empressite (AgTe), gap: HSE06, wavelength: 589, thickness: 30 by r²SCAN with spin-orbit coupling, by independent particles and with the shift to HSE06's gap, where absorption reaches 1 per μm -> photon energy at α = 1 × 10⁴ cm⁻¹ including spin-orbit coupling (SOC) 0.79 eV
Mg2WTe2Cl4 (P3m1), gap: HSE06, wavelength: 589, thickness: 500 by r²SCAN with spin-orbit coupling, by independent particles and with the shift to HSE06's gap, where absorption reaches 1 per μm -> photon energy at α = 1 × 10⁴ cm⁻¹ including spin-orbit coupling (SOC) 1.03 eV